Simulation summary

crystal & symmetry & case & theory & perpendicular strain ε$_{⊥}$ along the (110) normal [%] \\
\hline
PbCsBr$_{2}$Cl & P4/mmm & (110) biaxial strain, ε = -2% & LDA & 2.092 \\
L10 MnIr & - & (110) biaxial strain, ε = -2.4% & GGA-PBE & 1.767 \\
GeSi$_{5}$ & I-4m2 & (110) biaxial strain, ε = -1% & GGA-PBEsol & 0.791 \\
tetragonal ZrO$_{2}$ & - & (110) biaxial strain, ε = +3% & GGA-PBE & -1.252 \\
tetragonal TiBaO$_{3}$ & P4mm & (110) biaxial strain, ε = +1% & GGA-PBEsol & -0.516 \\
Ga$_{4}$N$_{2}$PAs & I-42m & (110) biaxial strain, ε = +2% & r²SCAN & -1.008 \\
PbSrTa2O6 & P4/mmm & +1.5% biaxial strain in the (110) plane & r²SCAN & -1.666 \\
TlSe-type TlInTe2 & I4/mcm & -1% biaxial strain in the (110) plane & LDA & 0.704 \\